Simulation summary

Task: estimate the transition-state theory on RPBE//r2SCAN+rVV10 result for the reaction F* + H* → HF(g) (recombinative desorption) at facing atoms of two dimer rows (Ge-F and Ge-H) on otherwise clean Si(001)-2×1 (2.36 nm² cell) (remark: r2SCAN+rVV10 missed its lab check on barriers; a state with two lone dangling bonds may have a lower, spin-polarized form).
Answer: log10(k/s⁻¹) at 400 °C 2.8, log10(k/s⁻¹) at 600 °C 5.3, log10(k/s⁻¹) at 800 °C 6.9 and log10(k/s⁻¹) at 1000 °C 7.9

Q: What does transition-state theory on rev-vdW-DF2//r2SCAN+rVV10 give for the reaction NH2* + H* → NH3(g) (recombinative desorption) at two neighbouring top atoms (In-NH2 and In-H) on InN(0001) with co-adsorbed H on surrounding sites (H on three top atoms in four, 1.30 nm² cell) (remark: r2SCAN+rVV10 missed its lab check on barriers; the surface rearranged as it relaxed)?
A: The log10(k/s⁻¹) at 400 °C is 5.6, the log10(k/s⁻¹) at 550 °C is 7.1 and the log10(k/s⁻¹) at 700 °C is 8.2.

Task: estimate the transition-state theory on ωB97M-V//r2SCAN+rVV10 result for the ligand transfer O* + NbCl5 → O-NbCl4* + Cl*, which hands Cl to a top Al atom (originally bonded to 3 O) on uncovered amorphous Al₂O₃ surface (1.11 nm² cell) (remark: not checked against measurements; a higher saddle may lie on the way; a ligand has nearly transferred in the adsorbed state; one patch of a glass that a learned potential made).
Answer: log10(k/s⁻¹) from the adsorbed state at 150 °C 2.9, log10(k/s⁻¹) from the adsorbed state at 250 °C 4.7 and log10(k/s⁻¹) from the adsorbed state at 350 °C 5.9

Task: estimate the transition-state theory on rev-vdW-DF2//r2SCAN+rVV10 result for the reaction O-H* + SiH2Cl2 → O-SiH2Cl* + HCl (first ligand exchange) on wurtzite ZnO(101̄0) with a hydroxylated surface: terminal OH 3.0 nm⁻², bridging OH 3.0 nm⁻², H₂O 3.0 nm⁻² (1.34 nm² cell) (remark: r2SCAN+rVV10 missed its lab check on barriers; a higher saddle may lie on the way).
Answer: log10(k/s⁻¹) from the adsorbed state at 300 °C 7.3 and log10(k/s⁻¹) from the adsorbed state at 400 °C 8.2

Task: estimate the transition-state theory on HSE06-D3(BJ)//r2SCAN+rVV10 result for the reaction CH3* + H* → CH4(g) (recombinative desorption) at neighbouring atoms of two dimers in one row (Ge-CH3 and Sn-H) on otherwise bare Ge(001)-(2×1) (2.56 nm² cell) (remark: r2SCAN+rVV10 missed its lab check on barriers).
Answer: log10(k/s⁻¹) at 300 °C -8.8, log10(k/s⁻¹) at 400 °C -5.5 and log10(k/s⁻¹) at 500 °C -3.1

Task: estimate the transition-state theory on RPBE//r2SCAN+rVV10 result for the etch step (*N)2(*NH)Si(SH) + HF(g) → (*N)2(*NH)SiF + H2S(g) (HF replacing SH) on β-Si3N4(0001) with 6.0 NH2 and 6.0 NH per nm² (1.50 nm² cell) (remark: r2SCAN+rVV10 missed its lab check on barriers).
Answer: log10(k/s⁻¹) for barrier crossing from the adsorbed state at 25 °C -23.5, log10(k/s⁻¹) for barrier crossing from the adsorbed state at 250 °C -8.0 and log10(k/s⁻¹) for barrier crossing from the adsorbed state at 600 °C 0.3

Task: estimate the transition-state theory on HSE06-D3(BJ)//r2SCAN+rVV10 with a ωB97M-V cluster correction result for the etch step (*Si)Si(OH)3 + H2O(g) + H2O(g) → *SiH + H2O(g) + Si(OH)4(g) (H2O breaking the last Si-Si back bond, with a second H2O as the proton's relay; once the site has reacted with 2 H2O) on (110) surface of silicon with every outermost atom terminated by a single hydrogen atom (1.25 nm² cell) (remark: r2SCAN+rVV10 missed its lab check on barriers; a lower path may exist; in some methods the barrier is that of a needless saddle; the relay never takes the proton; this method's largest rise lies between other states).
Answer: log10(k/s⁻¹) for barrier crossing from the adsorbed state at 25 °C -9.8, log10(k/s⁻¹) for barrier crossing from the adsorbed state at 250 °C -0.5 and log10(k/s⁻¹) for barrier crossing from the adsorbed state at 600 °C 4.5

Task: estimate the transition-state theory on r2SCAN+rVV10 result for the reaction AlMe2(OiPr) → AlMe(OiPr)* + Me* (dissociative adsorption) on non-crystalline InGaZnO₄ with an adsorbate-free surface (1.16 nm² cell) (remark: this method missed its lab check on barriers; a lower path may exist; one patch of a glass that a learned potential made).
Answer: log10(k/s⁻¹) from the adsorbed state at 100 °C 7.2, log10(k/s⁻¹) from the adsorbed state at 200 °C 8.2, log10(k/s⁻¹) from the adsorbed state at 300 °C 8.9 and log10(k/s⁻¹) from the adsorbed state at 400 °C 9.3

Q: What does transition-state theory on RPBE//r2SCAN+rVV10 give for the etch step (*Ge)GeH2(OH) + HF(g) + H2O(g) → *GeH + GeH2F(OH)(g) + H2O(g) (HF breaking the last Ge-Ge back bond, with H2O as the proton's relay) on (111) surface of germanium with every outermost atom terminated by a single hydrogen atom (1.25 nm² cell) (remark: r2SCAN+rVV10 missed its lab check on barriers)?
A: The log10(k/s⁻¹) for barrier crossing from the adsorbed state at 25 °C is -14.2, the log10(k/s⁻¹) for barrier crossing from the adsorbed state at 250 °C is -3.1 and the log10(k/s⁻¹) for barrier crossing from the adsorbed state at 600 °C is 2.8.

Q: What does transition-state theory on r2SCAN+rVV10 give for the ligand transfer F* + BCl3 → Cl* + BFCl2, which hands Cl to a top Cd atom (originally bonded to 7 F) on CdF2(111) (1.50 nm² cell) (remark: this method missed its lab check on barriers; a barrierless path may exist; the saddle may be that of another motion)?
A: The log10(k/s⁻¹) from the adsorbed state at 150 °C is 10.7, the log10(k/s⁻¹) from the adsorbed state at 250 °C is 11.0 and the log10(k/s⁻¹) from the adsorbed state at 350 °C is 11.3.

Task: estimate the transition-state theory on HSE06-D3(BJ)//r2SCAN+rVV10 with a CCSD(T) cluster correction result for the etch step (*O)2SiF2 + HF(g) + H2O(g) → (*O)SiF3 + *OH + H2O(g) (HF breaking the Si-O back bond, with H2O as the proton's relay) on α-quartz SiO₂(0001) surface with 9.7 F atoms/nm² (1.44 nm² cell) (remark: r2SCAN+rVV10 missed its lab check on barriers; a barrierless path may exist; the saddle may be that of another motion).
Answer: log10(k/s⁻¹) for barrier crossing from the adsorbed state at 25 °C -5.1, log10(k/s⁻¹) for barrier crossing from the adsorbed state at 250 °C 1.5 and log10(k/s⁻¹) for barrier crossing from the adsorbed state at 600 °C 4.9

Q: What does transition-state theory on r2SCAN+rVV10 give for the reaction WCl4* → WCl3* + Cl* (further dissociation; following WCl5 → WCl4* + Cl*; the grafted W is bonded to four Co of the surface) on clean Co(0001) (0.84 nm² cell) (remark: not checked against measurements)?
A: The log10(k/s⁻¹) at 100 °C is 8.9, the log10(k/s⁻¹) at 200 °C is 9.7, the log10(k/s⁻¹) at 300 °C is 10.3 and the log10(k/s⁻¹) at 400 °C is 10.7.